amorphous HfO₂ surface with an OH density of 6.7 nm⁻², reaction O-H* + Ru(acac)3 → O-Ru(acac)2* + Hacac (Ru(acac)3 = tris(acetylacetonato)ruthenium), 2.39 nm² surface unit cell, gas-phase pressure of 10 Pa by transition-state theory on r2SCAN+rVV10 (remark: this method missed its lab check on sticking probabilities; one patch of a glass that a learned potential made) -> activation energy for reaction out of the adsorbed state from the Arrhenius equation at 250 °C 1.30 eV, log₁₀ of the Arrhenius prefactor for the surface reaction starting from the adsorbed state, in s⁻¹, at 250 °C 12.8, log10(k/s⁻¹) from the adsorbed state at 250 °C 0.3, log10 kr (reverse reaction, kr in s⁻¹) at 250 °C 7.2, log10 of the reactive sticking coefficient at 250 °C -6.6